Computed values

transition-state theory with Eckart tunneling on ωB97M-V//ωB97X-D3(BJ) run on gas-phase reaction TiI4 + H2O2 → Ti(OOH)I3 + HI (remark: this method missed its lab check on rates) finished: log10 of the per-collision reaction probability at 100 °C in the high-pressure limit = -6.3, log10 of the per-collision reaction probability at 200 °C in the high-pressure limit = -6.0, log10 of the per-collision reaction probability at 300 °C in the high-pressure limit = -5.8, log10 of the per-collision reaction probability at 400 °C in the high-pressure limit = -5.6
HSE06 on r²SCAN geometries run on amorphous gallium-zinc oxide (1:1 Ga:Zn), O atom (bonded to 3 Ga; 3.70 Å from the defect) at an O vacancy (charge +2; the missing O was bonded to 2 Ga and 1 Zn; nearest metals Ga at 1.9 Å, Ga at 2.0 Å, Zn at 2.2 Å, Zn at 3.1 Å and Ga at 3.2 Å) (remark: such values missed their lab check; a learned potential made the glass) finished: C_Q (e²qQ/h) of ¹⁷O = 6.13 MHz
DFT-HSE06 run on amorphous phase of In-Ga-Zn-O with 1:3:2 cation stoichiometry, O vacancy (charge +1; the missing O was bonded to 2 Ga and 1 Zn; nearest metals Zn at 2.0 Å, Ga at 2.3 Å, Ga at 2.4 Å, Ga at 3.0 Å and In at 3.4 Å) (remark: not checked against measurements; a learned potential made the glass) finished: E(q) − [E(q+1) + E(q−1)]/2 (positive means charge state q is never stable) = 0.29 eV
r²SCAN+rVV10 run on Ti-substituted SrTiO3 perovskite (1 Ti replacing Sr, 1 Sr vacancy, 8-f.u. cell), minimum-energy configuration among those sampled, fully optimized, P1 symmetry, a ≤ b ≤ c in pseudocubic notation (remark: not checked against measurements; functionals give different space groups) finished: a = 3.845 Å, unit-cell dimension b = 3.848 Å, cell parameter along the c axis = 3.988 Å, volume per f.u. = 58.99 Å^3, average cation–anion–cation bond angle between linked octahedra = 162.0 deg, largest cell-angle deviation Δθ_max from 90° = 1.2 deg